With DFT-PBE, we obtain for a sheet of MoSeTe an average in-plane Young's modulus of the sheet of 90.78 N/m.

With LAK, we obtain for LiZn (Pm3̄m) an E_f of -0.1 eV/atom.